Q: What does rev-vdW-DF2//r2SCAN+rVV10 give for the reaction Ru(tmm)(CO)3 → Ru(tmm)(CO)2* + CO* (Ru(tmm)(CO)3 = tricarbonyl(trimethylenemethane)ruthenium) at a full inhibitor layer of imidazole (bound by imidazole → C3H3N2* + ½ H2; 3.9 per nm²) on TiN(100) (clean surface) (A = 1.78 nm² per cell) (remark: not checked against measurements; other bonds change too; the inhibitors move aside, over an unknown barrier)?
A: The reaction energy (from the separated reactants to the adsorbed products) is 1.22 eV.

Task: estimate the rev-vdW-DF2//r2SCAN+rVV10 result for the reaction HfCp2Cl2 → Hf(C5H5)2Cl* + Cl* (HfCp2Cl2 = dichlorobis(cyclopentadienyl)hafnium) on non-crystalline RuO₂ skin on Ru(0001) carrying 3.8 OH groups per nm² (native oxide of ruthenium, modelled) (A = 1.57 nm² per cell) (remark: not checked against measurements; its electronic state is in doubt; one patch of a glass that a learned potential made).
Answer: reaction energy (from the separated reactants to the adsorbed products) -1.28 eV

Task: estimate the r2SCAN+rVV10 result for the reaction WCl5 → WCl4* + Cl* at a full inhibitor layer of aniline (bound by aniline → C6H6N* + ½ H2; 2.7 per nm²), less one molecule per cell, on clean tungsten (110) surface (A = 1.48 nm² per cell) (remark: not checked against measurements).
Answer: reaction energy (from the separated reactants to the adsorbed products) -5.09 eV

Task: estimate the r2SCAN+rVV10 result for the reaction RuCpEt(CO)2 → Ru(C5H5)Et(CO)* + CO (RuCpEt(CO)2 = dicarbonyl(cyclopentadienyl)(ethyl)ruthenium) at a full inhibitor layer of bis(dimethylamino)dimethylsilane (bound by SiMe2(NMe2)2 + H* → SiC4H12N* + C2H7N; 2.1 per nm²) on amorphous SiO₂ with 4.1 OH/nm² (A = 1.45 nm² per cell) (remark: not checked against measurements; one patch of a glass that a learned potential made; the slab has a lower form).
Answer: reaction energy (from the separated reactants to the adsorbed products) 1.93 eV and reaction energy (from the separated reactants to the separated products) 2.08 eV

Q: What does optB88-vdW//r2SCAN+rVV10 give for the reaction HfCp2Me2 → C12H15Hf* + H* (by C-H scission; HfCp2Me2 = bis(cyclopentadienyl)dimethylhafnium) on clean cobalt (0001) surface (A = 0.84 nm² per cell) (remark: not checked against measurements; other bonds change too)?
A: The reaction energy (from the separated reactants to the adsorbed products) is -1.33 eV.

Q: What does rev-vdW-DF2//r2SCAN+rVV10 give for the reaction [C8H17O3P]H* + MoO2Cl2 → [C8H17O3P]MoO2Cl* + HCl at a full inhibitor layer of octylphosphonic acid (bound by OctPO3H2 → OctPO3H2*; 4.5 per nm²), less one molecule per cell, on amorphous Al₂O₃ with 7.2 OH/nm² (A = 1.11 nm² per cell) (remark: not checked against measurements; a chelated product may be lower; one patch of a glass that a learned potential made; the reference layer relaxed to a lower form; the slab has a lower form)?
A: The reaction energy (from the separated reactants to the separated products) is 0.39 eV.

Task: estimate the HSE06-D3(BJ)//r2SCAN+rVV10 result for the reaction O-H* + HfCl4 → O-HfCl3* + HCl at a full inhibitor layer of 1,2-ethanedithiol (bound by ethanedithiol + OH* → C2H5S2* + H2O; 3.3 per nm²) on amorphous HfO₂ with 6.7 OH/nm² (A = 1.19 nm² per cell) (remark: not checked against measurements; one patch of a glass that a learned potential made).
Answer: reaction energy (from the separated reactants to the adsorbed products) -1.30 eV

Q: What does optB88-vdW//r2SCAN+rVV10 give for the reaction HfCl4 → HfCl3* + Cl* at a full inhibitor layer of butanethiol (bound by BuSH → C4H9S* + ½ H2; 5.7 per nm²) on Ru(0001), with a quarter layer of O in hcp hollows (2×2) (1.76 nm² cell) (remark: not checked against measurements; the inhibitors move aside, over an unknown barrier)?
A: The reaction energy (from the separated reactants to the adsorbed products) is 1.65 eV.

Q: What does optB88-vdW//r2SCAN+rVV10 give for the reaction [C7H7N]H* + Ru(EtCp)2 → [C7H7N]Ru(EtCp)* + EtCpH (Ru(EtCp)2 = bis(ethylcyclopentadienyl)ruthenium) at a full inhibitor layer of p-toluidine (bound by toluidine → C7H8N* + ½ H2; 4.0 per nm²), less one molecule per cell, on clean copper (111) surface (A = 1.48 nm² per cell) (remark: not checked against measurements)?
A: The reaction energy (from the separated reactants to the separated products) is -0.24 eV.

Task: estimate the rev-vdW-DF2//r2SCAN+rVV10 result for the reaction O-H* + Ru(EtCp)2 → O-Ru(EtCp)* + EtCpH (Ru(EtCp)2 = bis(ethylcyclopentadienyl)ruthenium) at a full inhibitor layer of 3-hexyne (bound by hexyne + H* → C6H11*; 2.7 per nm²) on amorphous MoO3 with 4.1 OH per nm² (a model of molybdenum's native oxide) (1.46 nm² cell) (remark: not checked against measurements; one patch of a glass that a learned potential made).
Answer: reaction energy (from the separated reactants to the separated products) 1.82 eV

Task: estimate the r2SCAN+rVV10 result for the reaction Ru(EtCp)2 → C14H17Ru* + H* (by C-H scission, and then H2O leaves to the gas; Ru(EtCp)2 = bis(ethylcyclopentadienyl)ruthenium) at a full inhibitor layer of 3-hexyne (bound by hexyne + H* → C6H11*; 2.8 per nm²) on wurtzite CoO(0001) with 5.7 bridging OH per nm² (a model of native cobalt oxide) (A = 1.40 nm² per cell) (remark: not checked against measurements).
Answer: reaction energy (from the separated reactants to the adsorbed products) 1.26 eV and reaction energy (from the separated reactants to the separated products) 2.00 eV

Q: What does optB88-vdW//r2SCAN+rVV10 give for the reaction MoO2Cl2 → MoOCl2(H)* + O* (in which the surface's Si-Ge bond parts, with what it took from the surface in brackets) at a full inhibitor layer of (dimethylamino)trimethylsilane (bound by SiMe3(NMe2) + H* → SiC3H9* + C2H7N; 3.3 per nm²) on Si-OH/Ge-H-terminated Si₀.₅Ge₀.₅(100), every dimer having OH on its Si and H on its Ge, on alternate sides of the row (A = 1.22 nm² per cell) (remark: not checked against measurements; one random arrangement of the alloy; other bonds change too)?
A: The reaction energy (from the separated reactants to the adsorbed products) is 0.29 eV.

Q: What does optB88-vdW//r2SCAN+rVV10 give for the reaction [C2H3O2]* + MoCl5 → Cl* + [C2H3O2]MoCl4 at a full inhibitor layer of acetic acid (bound by AcOH + OH* → C2H3O2* + H2O; 3.4 per nm²), less one molecule per cell, on a-WO₃ with 4.1 OH/nm² (W native oxide model) (A = 1.46 nm² per cell) (remark: not checked against measurements; one patch of a glass that a learned potential made)?
A: The reaction energy (from the separated reactants to the adsorbed products) is -0.83 eV and the reaction energy (from the separated reactants to the separated products) is -0.03 eV.

Q: What does rev-vdW-DF2//r2SCAN+rVV10 give for the reaction Si-H* + MoCl5 → Si-Cl* + MoHCl4 at a full inhibitor layer of butanethiol (bound by BuSH + NH2* → C4H9S* + NH3; 3.4 per nm²) on (NH₂ + H)/Si(100)-(2×1) (1 NH₂ and 1 H per dimer, all NH₂ on the same side of the row) (A = 1.18 nm² per cell) (remark: not checked against measurements)?
A: The reaction energy (from the separated reactants to the adsorbed products) is -0.49 eV and the reaction energy (from the separated reactants to the separated products) is 0.41 eV.

Q: What does optB88-vdW//r2SCAN+rVV10 give for the reaction Ge-H* + PH2(tBu) → Ge-tBu* + PH3 (PH2(tBu) = (tert-butyl)phosphine) on Ge(100)-(2×1), with one H on each dimer atom (1.28 nm² cell) (remark: not checked against measurements)?
A: The reaction energy (from the separated reactants to the separated products) is -0.41 eV.

Task: estimate the rev-vdW-DF2//r2SCAN+rVV10 result for the reaction N-H* + Hf(NMe2)4 → N-Hf(NMe2)3* + HNMe2 (Hf(NMe2)4 = tetrakis(dimethylamido)hafnium) at a full inhibitor layer of 1,2-ethanedithiol (bound by ethanedithiol + NH2* → C2H5S2* + NH3; 3.4 per nm²) on a-Si₃N₄ with an areal density of 4.3 per nm² for NH₂ and 4.3 per nm² for NH (A = 1.16 nm² per cell) (remark: not checked against measurements; its edge-sharing tetrahedra may be unusually reactive; one patch of a glass that a learned potential made; the reference layer relaxed to a lower form; the slab has a lower form).
Answer: reaction energy (from the separated reactants to the adsorbed products) 1.24 eV

Q: What does r2SCAN+rVV10 give for the reaction Mo(CO)6 → Mo(CO)5* + CO* at a full inhibitor layer of N,N-dimethylaniline (bound by PhNMe2 → C8H10N* + ½ H2; 2.0 per nm²) on bare Mo(110) (1.54 nm² cell) (remark: not checked against measurements; other bonds change too)?
A: The reaction energy (from the separated reactants to the adsorbed products) is -2.28 eV.